Calculated properties

| compound | symmetry | system | theory | remark | result | measured |
|---|---|---|---|---|---|---|
| Mg3 Pb2 S4 Se2 Zn1 | #1 | with the lattice vectors of Mg3ZnCd2S4Se2 | HSE06 | - | calculated band gap 2.66 eV | - |
| C4H12F4O2Se2Sn2 | #2 | under an applied pressure of 0.5 GPa | r2SCAN+D3(BJ)-ATM | - | mean electron mass 1.49 m_e | - |
| Mn1 Sb4 Se8 | #166 | - | PBEsol | - | net moment 0.30 μB/atom | - |
| Au2 Cu7 Sn3 | #156 | - | r2SCAN | doubtful: it includes the strain energy of another functional's geometry | energy of formation 0.07 eV/atom | - |
| NbWMoS6 | P3m1 | -3% uniaxial strain along [11-20] | HSE06+D3(BJ) | - | volume 16.6 Å³/atom | - |
| In2 N1 P1 | #160 | under an applied pressure of 8 GPa | HSE06 | - | density of states within about 0.2 eV of the Fermi level 0.059 states/eV per atom | - |
| Se4 Te2 V1 W2 | #156 | -3% biaxial (0001) strain at constant perpendicular cell length | HSE06+D3(BJ) | - | net moment 0.11 μB/atom | - |
| Fe1 Ir3 | #139 | - | HSE06 | - | volume 13.8 Å³/atom | - |
| Mn1 O1 Se1 Tl1 | #129 | - | PBEsol | - | density of states within about 0.2 eV of the Fermi level 0.488 states/eV per atom; spin polarisation near the Fermi level 59.23 %; largest spin moment on one atom 3.579 μB | - |
| ZnPb3O4 | Amm2 | - | vdW-DF3-opt2 | - | mean electron mass 0.53 m_e | - |
| La4RhAg3 | Pmm2 | -2.25% biaxial strain in the (100) plane, other dimensions held | r2SCAN+D3(BJ) | - | density of states within about 0.2 eV of the Fermi level 0.822 states/eV per atom; energy relative to the unstrained cell 12.51 meV/atom; mean in-plane stress, positive in tension -3.467 GPa | - |
| Cu1 P2 Ti6 | #189 | - | HSE06 | - | calculated band gap 0.00 eV | - |
| Au1 S4 Sn2 Y1 | #10 | - | SevenNet-l3i5 (machine-learned potential) | - | energy of formation -0.69 eV/atom | - |
| MgLaPtIn3 | Pmma | -4.5% biaxial strain in the (001) plane | LDA | - | density of states within about 0.4 eV of the Fermi level 0.366 states/eV per atom | - |
| Ag2 Pd5 Se1 | #107 | - | optB86b-vdW | - | calculated band gap 0.00 eV | - |
| Nb12O29 | C2/m | - | LDA | - | density of states within about 0.4 eV of the Fermi level 0.171 states/eV per atom | - |
| Bi1 P1 S6 Sn1 | #146 | - | PBEsol | - | volume 21.5 Å³/atom | - |
| Nb1 Te2 | #194 | +1% biaxial strain parallel to (0001) | HSE06+D3(BJ) | - | density of states within about 0.4 eV of the Fermi level 0.556 states/eV per atom | - |
| Te1 Zr7 | #225 | - | r2SCAN | - | lattice constant a 8.973 Å; density 7.043 g/cm³; mean distance to the nearest neighbour 3.173 Å | - |
| C10H5ClO3 | P-1 | - | optB88-vdW | - | mean electron mass 6.30 m_e | - |
| Li2ZnBr2I2 | P1 | +2% uniaxial strain along [010], other dimensions held | SG4 | - | hole mass (harmonic mean over directions) 1.142 m_e; energy relative to the unstrained cell 0.526 meV/atom; uniaxial stress, positive in tension 0.328 GPa | - |
| hexagonal U3O8 | - | - | r2SCAN | - | largest spin moment on one atom 0.593 μB; energy relative to the Cmmm structure 0.89 meV/atom | - |
| CdSnO3 | R-3c | - | HSE06 | - | calculated band gap 2.47 eV | CdSnO3 (perovskite): band gap = 3.0 eV |
| H1 In1 S1 | #6 | +2% [001] uniaxial strain | LDA | - | hole mass (harmonic mean over directions) 2.323 m_e | - |
| Ca1 Ge1 N4 Si1 Zn1 | #82 | - | r2SCAN | - | calculated band gap 2.72 eV | - |
| Ag1 Co1 Cu1 Ti1 | #47 | - | MS2 | - | density of states within about 0.2 eV of the Fermi level 0.942 states/eV per atom; mean Fermi velocity 2.534 10⁵ m/s | - |
| Fe2 Pd7 | #162 | - | OFR2 | - | net moment 0.97 μB/atom | - |
| Al1 As1 In4 P4 | #160 | +2% biaxial strain parallel to (11-20) | r2SCAN+rVV10 | - | calculated band gap 0.61 eV | - |
| Cl4 Cs2 O2 U1 | #12 | - | PBEsol | - | static permittivity 7.0 | - |
| AgMgPS2O2 | C2 | - | G0W0+BSE | - | binding energy of the lowest direct exciton 0.683 eV; energy of the lowest bright exciton 4.209 eV; refractive index at 589 nm with excitons 2.000 | - |
| Hf2 Nb1 Tl1 | #63 | - | LDA | - | density of states within about 0.2 eV of the Fermi level 0.934 states/eV per atom | - |
| Sc2ZrPd | P4/mmm | +1% biaxial strain in the (001) plane | optB86b-vdW | - | mean Fermi velocity 2.956 10⁵ m/s | - |